DFT results

r2SCAN+rVV10 predicts that the hexagonal Co (0001)/cubic InSb (111)A interface has a closest atomic contact across the interface of 2.54 Å and a dipole-induced potential shift at the interface of 0.787 eV. r2SCAN+rVV10 predicts that the tetragonal Ta2Si (101)/tetragonal KAlF4 (001) interface (remark: this method failed a lab check: work of separation) has an interfacial work of separation of 0.309 J/m2. r2SCAN+rVV10 with HSE06 band edges gives PtTeS on MoTeSe (remark: this method failed a lab check: barrier for holes) a valence band offset Ev(bottom layer) − Ev(top layer) of 0.553 eV. r2SCAN+rVV10 gives the monoclinic ZnWO4 (010)/orthorhombic Si2N2O (010) interface an interfacial work of separation of 2.09 J/m2, a closest atomic contact across the interface of 1.75 Å and a dipole-induced potential shift at the interface of -1.88 eV. r2SCAN+rVV10 with HSE06 band edges predicts that orthorhombic V2MoO8 (010)/InSe (0001) [P63/mmc] has a valence band offset Ev(film) − Ev(substrate) of -1.85 eV and a conduction band offset Ec(film) − Ec(substrate) of -1.02 eV. r2SCAN+rVV10 predicts that I-42d SiO2(001) on P42/mnm SnO2(100) has an interfacial work of separation of 1.33 J/m2, a closest atomic contact across the interface of 1.67 Å and a dipole-induced potential shift at the interface of -0.0489 eV. r2SCAN gives the Al3Zn–a-Al2O3 interface (remark: a learned potential made the glass; this method failed a lab check: effective work function on HfO₂) an effective metal work function of 3.65 eV. r2SCAN+rVV10 with HSE06 band edges predicts that γ-Bi2MoO6 (100)/cubic GaAs (110) has a valence band offset Ev(film) − Ev(substrate) of -3.00 eV and a conduction band offset Ec(film) − Ec(substrate) of -1.26 eV.